transition-state theory on HSE06-D3(BJ)//r2SCAN+rVV10 predicts that the reaction O-W(NtBu)2(NMe2)* + H2O + H2O → O-W(NtBu)2(OH)* + HNMe2 + H2O (co-reactant's ligand exchange; following O-H* + W(NtBu)2(NMe2)2 → O-W(NtBu)2(NMe2)* + HNMe2; the grafted W is bonded to one O of the surface) on low-cristobalite SiO2(101) carrying 4.9 single (Q³) SiOH groups per 100 Å² (1.63 nm² cell) (remark: r2SCAN+rVV10 missed its lab check on barriers; the products lie above the transition state) has a log10(k/s⁻¹) from the adsorbed state at 100 °C of 5.3, a log10(k/s⁻¹) from the adsorbed state at 200 °C of 6.2, a log10(k/s⁻¹) from the adsorbed state at 300 °C of 6.7 and a log10(k/s⁻¹) from the adsorbed state at 400 °C of 7.1.
transition-state theory on HSE06-D3(BJ)//r2SCAN+rVV10 with a CCSD(T) cluster correction gives the etch step (*N)3Si(NH2) + HF(g) + H2O(g) → (*N)3SiF + H2O(g) + NH3(g) (HF replacing NH2, with H2O as the proton's relay) on β-Si3N4(10-10) with 4.5 NH2 and 4.5 NH per nm² (1.32 nm² cell) (remark: r2SCAN+rVV10 missed its lab check on barriers; a proton is already shared or passed in the adsorbed state) a log10(k/s⁻¹) for barrier crossing from the adsorbed state at 25 °C of -0.4, a log10(k/s⁻¹) for barrier crossing from the adsorbed state at 250 °C of 5.8 and a log10(k/s⁻¹) for barrier crossing from the adsorbed state at 600 °C of 9.2.
transition-state theory on RPBE//r2SCAN+rVV10 gives the reaction SiHCl2* → SiCl2* + H* (decomposition of an adsorbed fragment; the group's H moves to a surface Si atom that is three or more bonds from its site, and its Si atom bonds to a surface Si atom that is two bonds from its site) at the two atoms of one dimer (Si-SiHCl2 and Si-H) on otherwise clean silicon (001)-(2×1) surface (2.36 nm² cell) (remark: r2SCAN+rVV10 missed its lab check on barriers; a lower path may exist; the reference surface relaxed to a lower form) a log10[k(400 °C)/s⁻¹] of 1.8, a log10[k(600 °C)/s⁻¹] of 4.3, a log10[k(800 °C)/s⁻¹] of 5.8 and a log10[k(1000 °C)/s⁻¹] of 6.9.
transition-state theory on rev-vdW-DF2//r2SCAN+rVV10 gives the reaction Ga(CH3)2* + H* → GaCH3* + CH4(g) (elimination from an adsorbed fragment; the group's CH3 leaves with the other site's H) at the two atoms of one dimer (Ge-Ga(CH3)2 and Ge-H) on Ge(001)-(2×1) with all other surface sites capped by H (2.56 nm² cell) (remark: not checked against measurements) a log10[k(300 °C)/s⁻¹] of -1.4, a log10[k(400 °C)/s⁻¹] of 0.7 and a log10[k(500 °C)/s⁻¹] of 2.2.